Calculated properties

crystal; space group; system; functional; remark; smallest-magnitude principal value of the ¹⁷O hyperfine tensor [MHz]; intermediate-magnitude principal value of the ¹⁷O hyperfine tensor [MHz]; principal component of A(¹⁷O) with the largest absolute value [MHz]; A_iso^core(¹⁷O) [MHz]
α-quartz SiO2; P3221; B on Si's site next to interstitial Cu, charge -1, spin 1/2, about C2 symmetry, nucleus: O with 2 Si at 1.60 to 1.71 Å, 2.57 Å from the atom with the most spin, mean of 2 alike; DFT-HSE06; this charge is never the stable one; -92.6; -93.6; -165; 18.6